Simulation summary

We ran DFT (r2SCAN) on K2BeSiS4 (Fddd) and found that its net magnetic moment is 0.00 μB per atom.

When YCrF6 (R-3, no. 148) is calculated with DFT (r2SCAN) (remark: the magnetic order is undecided), the net magnetic moment is 0.00 μB per atom.

We ran DFT (r2SCAN) on Pd4Zn3Si (Im-3m, no. 229) and found that its net magnetic moment is 0.00 μB per atom.

We ran DFT (r2SCAN) on Be4Sb2Te3 (P-4m2, no. 115) and found that its net magnetic moment is 0.00 μB per atom.

When LiZr2N3 (Immm) is calculated with DFT (r2SCAN), the net magnetic moment is 0.00 μB per atom.

We ran HSEsol on SrMg16Zn15Te32 (P-42m) and found that its net magnetic moment is 0.00 μB per atom.

When PdP2 (C2/c, no. 15) is calculated with DFT (r2SCAN), the net magnetic moment is 0.00 μB per atom.

We ran DFT (r2SCAN) on PbNbF7 (Pa-3) and found that its net magnetic moment is 0.00 μB per atom.